| formula | method | remark | energy change on exchange with a surface atom [eV] |
|---|---|---|---|
| Cr monomer on Al(100) | r2SCAN+rVV10 | - | -0.386 |
| Pt monomer on Ru(101̄0) | PBEsol | - | 0.523 |
| Mg monomer on Au(100) | r2SCAN+rVV10 | - | -0.162 |
| single W adatom on a pseudomorphic two-layer Ag film on W(110) | r2SCAN+rVV10 | a lower site may have been missed; the adatom is metastable, as it's lower once it enters or rearranges the surface; the added element's arrangement is assumed | -1.292 |